Computed values

Compound & Space group & Case & Method & Remark & Result \\
\hline
an extra Na atom in amorphous TaC & - & relaxed from the largest voids, mean over sites & RPBE on r2SCAN geometries & not checked against measurements; a learned potential made the glass; the glass settled further at some sites & E$_{sol}$ (ref. bulk Na) 0.91 eV \\
amorphous AlN network & - & one Ar atom, most favorable site in one cell, center to nearest glass atom 2.49 Å before insertion, shortest contact after insertion 2.58 Å for Ar–Al & PBE0-D3(BJ) on r2SCAN+rVV10 geometries & not checked against measurements; a learned potential made the glass & E$_{sol}$ (vs. free gas, < 0 if bound) 1.49 eV \\
added Al atom in a-Ru$_{37}$Ta$_{37}$N$_{26}$ & - & relaxed from the largest voids, site-averaged & PBEsol on r2SCAN geometries & not checked against measurements; a learned potential made the glass & E$_{sol}$ (ref. bulk Al) -0.01 eV \\
Co & #194 & N at an interstitial site (N$_{\mathrm{i}}$), FM, lowest-energy site, N coordinated by 6 Co, relative to N$_2$ gas & RPBE & this method missed its lab check on heats of solution & solution energy E$_{sol}$ excluding zero-point energy 0.88 eV; ZPE-corrected solution energy 0.91 eV \\